{"compound": "surface reaction N₂H₄(ads) → 2 NH₂(ads) on Rh(111) with PF₃ preadsorbed at a coverage of 3.0 nm⁻²", "system": "periodic surface cell of 1.01 square nanometres", "method": "rev-vdW-DF2", "remark": "not checked against measurements", "reaction energy (each species adsorbed separately) [eV]": -1.16}
{"compound": "the reaction Si3H8* → SiH3SiH2SiH2* + H* on Ni/Si-terminated NiSi(111) precovered with 0.6 iPr-dad per nm²", "system": "1.54 nm² cell, iPr-dad: 1,4-diisopropyl-1,4-diazabutadiene", "method": "r²SCAN+rVV10//rev-vdW-DF2", "remark": "not checked against measurements; an adsorbed state may be short-lived", "reaction energy (each species adsorbed separately) [eV]": -1.57}